PBEsol ΔSCF on r2SCAN+rVV10 geometries gives a C atom (in C5H7O2; bonded to 3 H and C; one of 2 alike) of reacted acetylacetone (enol) (split into C5H7O2 (on Hf) and H (on O)) on hydroxylated monoclinic HfO₂(1̄11) surface (2.3 terminal OH/nm², 2.3 bridging OH/nm²) (θ = 0.76 nm⁻²) (remark: not checked against measurements; other products may be lower) a C 1s binding energy shift referenced to gas-phase 2,4-pentanedione (C bonded to 3 H and C), mean over 2 such atoms of -0.72 eV.

r2SCAN predicts that diffusion of the pair of substitutional B and a vacancy on Si sites along the (112)[1-10] symmetric tilt grain boundary in C11b WSi2 (remark: not checked against measurements; a lower path may exist) has an energy barrier to migration along [111̄] of 2.73 eV, a minimum migration barrier over directions, relative to the bulk value of 2.04 eV and a migration barrier in the easiest direction minus the bulk's, plus the segregation energy of -1.08 eV.

r2SCAN predicts that an O atom (bonded to 2 In and 1 Ga; 3.31 Å from the defect) at an O vacancy with one H 2.3 Å away (charge -1; as H on metal; the missing O was bonded to 3 In; the metals nearest to the vacant site are In at 1.5 Å, In at 1.9 Å, In at 2.3 Å, In at 3.1 Å and In at 3.5 Å) in amorphous InGaZnO_x (In/Ga/Zn molar ratio 10/1/1) (remark: such values missed their lab check; a learned potential made the glass; it may ionize in a larger cell; metals trap two of the electrons, and in HSE06 such forms are almost never as stable as charge +1; the sign means little, as η is near 1) has a ¹⁷O QCC (C_Q) of 3.61 MHz and a quadrupole asymmetry parameter η of 0.93.

PBEsol on HSE06 geometries predicts that Au on Si's site next to Ga on Si's site in diamond cubic Si (Fd-3m) (charge 0, spin 1, about C3v symmetry, nucleus: Si with 3 Si at 2.34 to 2.36 Å and 1 Au at 2.42 Å, 2.42 Å from the atom with the most spin, mean of 3 alike) (remark: the ground state is unsure; the isotropic part lacks core polarization) has a ²⁹Si a_iso of -31.8 MHz and an anisotropic ²⁹Si hyperfine constant b (A∥ = a + 2b) of -11.6 MHz.

ωB97X-D3(BJ) gives the product complex of the gas-phase ligand exchange SnCl2 + Al(N(CH3)2)3 → Sn(N(CH3)2)Cl + Al(N(CH3)2)2Cl (calculated as a singlet) an Al-Cl bond distance (bond that forms during the reaction) of 2.14 angstrom and an Al-Cl Mayer bond order (bond formed by the reaction) of 1.13.

dielectric-dependent range-separated hybrid r2SCAN gives an adatom of Fe on free-standing monolayer h-BN (remark: the conduction band edge is a weakly bound state; such values missed their lab check) an E_CBM - E(0/+1) of 5.03 eV and an E_CBM - E(-1/0) of 1.22 eV.

HSE06-D3(BJ)//r2SCAN+rVV10 with a ωB97M-V cluster correction predicts that the reaction (O)2Sn(NMe2)2* + H2O → (O)2Sn(NMe2)(OH)* + HNMe2 (co-reactant's ligand exchange; following O-H* + Sn(NMe2)4 → O-Sn(NMe2)3* + HNMe2 and then O-H* + O-Sn(NMe2)3* → (O)2Sn(NMe2)2* + HNMe2; the grafted Sn is bonded to two O of the surface) on OH-terminated amorphous SiO₂ (4.1 OH nm⁻²) (slab area 1.45 nm² per cell) (remark: not checked against measurements; one patch of a glass that a learned potential made) has an adsorption energy E_ads of the reactant (negative = exothermic) of -0.74 eV, an E_rxn (non-interacting reactants to non-interacting products) of -0.04 eV, a pre-desorption reaction energy E_rxn (vs. separated reactants) of -1.53 eV and a gaseous product desorption energy of 1.49 eV.

HSE06 gives Hf on Y's site next to interstitial H in cubic Y2O3 (Ia-3) (charge +1, spin 1/2, on the Y site with 6 O at a mean 2.28 Å, about C1 symmetry) (remark: this charge is never the stable one) an integrated spin density summed over all H sites of 0.62 electrons, an integrated spin density summed over all Hf sites of 0.00 electrons, an integrated spin density summed over all O sites of 0.38 electrons and an integrated spin density summed over all Y sites of 0.00 electrons.

r2SCAN with half a core hole gives an O atom (of a hydroxyl; neighbours Zn at 2.01 Å (which has 4 O), In at 2.21 Å (6 O), In at 2.22 Å (6 O); H at 0.984 Å; 0.98 Å from the defect) at interstitial H (charge +1; as a hydroxyl; nearest metals Zn at 2.4 Å, Ga at 2.5 Å, In at 2.7 Å, In at 2.7 Å and In at 3.0 Å) in amorphous In-Ga-Zn oxide (In:Ga:Zn = 5:1:6) (1 eV broadening, energy scale calibrated to ZnO's measured peak) (remark: not checked against measurements; a learned potential made the glass; includes a lasting rearrangement of the glass) an O K-edge XANES peak cross-section (only peak) of 1.82 Mb.

harmonic transition-state theory on optB88-vdW//rev-vdW-DF2 predicts that the reaction IrCp(CO)2* → Ir(cyclo[CCHCHCHCH])(CO)2* + H* on Al/Ir-terminated IrAl(110) (remark: the same calculation in rev-vdW-DF2 missed its lab check on barriers; an adsorbate's ring lies on the surface, and has nearly left its metal) has a log₁₀(k_−1/s⁻¹), reverse step, per site with θ = 1 for each reacting adsorbate, T = 300 °C of 2.5.

r2SCAN on HSE06 geometries gives Be on Si's site next to Sc on Si's site in 4H-SiC (P63mc) (4H polytype, charge -2, spin 1/2, on the hexagonal site of Si and the quasi-cubic site of Si, about Cs symmetry, nucleus: Si with 4 C at 1.86 to 1.89 Å, 4.5 Å from the atom with the most spin, mean of 2 alike) (remark: the isotropic part lacks core polarization) a ²⁹Si a_iso of -9.25 MHz and an anisotropic ²⁹Si hyperfine constant b (A∥ = a + 2b) of -1.79 MHz.

PBEsol on HSE06 geometries gives an O vacancy (charge 0; 3.5 Å into the amorphous GeO2 from the interface; nearest its centre are Ge at 1.4 Å, Ge at 1.4 Å and O at 2.6 Å) in a stack of GeO₂/Ge(001) (remark: atoms' shifts narrowly missed their lab check; one small model of the interface) a defect-induced Ge 2p XPS binding energy shift in the initial-state approximation, averaged over 2 atoms located 1.4 Å from the center of the defect of 0.10 eV, an initial-state O 1s core-level shift (CLS) in binding energy due to the defect for a single atom at 2.6 Å from its centre (lower in value of 2 inequivalent sites there) of -0.08 eV, a defect-induced initial-state O 1s binding-energy shift averaged over 2 atoms 2.6 Å from the defect center (higher-valued of 2 site types at that distance) of -0.01 eV, a defect-induced O 1s core-level binding-energy shift without final-state effects, for an individual atom 2.7 Å from the defect centre of -0.01 eV, a defect-induced O 1s core-level binding-energy shift without final-state effects, for an individual atom 2.8 Å from the defect centre of -0.12 eV and a defect-induced O 1s core-level binding-energy shift without final-state effects, for an individual atom 2.9 Å from the defect centre of -0.01 eV.